DFT results

| formula | symmetry | case | method | result |
|---|---|---|---|---|
| AlF5Fe | No. 71 | point defect V_Fe^{0}, Fe-rich | r2SCAN+U | formation energy 3.98 eV |
| O4VW | No. 60 | (110) surface plane | r2SCAN | specific surface energy 1.63 J/m^2 |